Calculated properties

the gas-phase reaction TaBr5 + NH3 → TaBr4(NH2) + HBr; CCSD(T)//PBE0-D3(BJ) (remark: not checked against measurements; the barrier from the reactants' complex may be much higher); single-step enthalpy barrier at 298 K from separated reactants: 27.0 kJ/mol
amorphous Si3N4 with 4.3 NH2 and 4.3 NH per nm², reaction N-H* + TiBr4 → N-TiBr3* + HBr, 1.16 nm² cell; r2SCAN+rVV10 (remark: its edge-sharing tetrahedra may be unusually reactive; one patch of a glass that a learned potential made; the slab has a lower form); Ti-N distance of the bond formed in the reaction, in the product geometry: 1.79 Å